formula & symmetry & case & measured & functional & result \\
\hline
bcc gold(111) surface & - & 3.7 Å film & Au (Fm-3m): mean surface energy 1.39 J/m² (polycrystal) & DFT-PBEsol & surface energy 1.35 J/m2 \\
Cr2AlAs(100) surface & No. 4 & 4.7 Å film & - & DFT-PBEsol & calculated band gap 0.00 eV \\